First-principles data

Task: estimate the r2SCAN+rVV10 result for w-AlN with 6.25% Si and 2.08% compensating vacancies on the cation sublattice ((0001) film at +2% biaxial strain, one quasi-random Al44Si3N48 cell).
Answer: CN_eff(Al) 4.0, average bond length of Al 1.904 Å, CN_eff(Si) 3.9, average bond length of Si 1.779 Å, CN_eff(N) 3.9 and average bond length of N 1.893 Å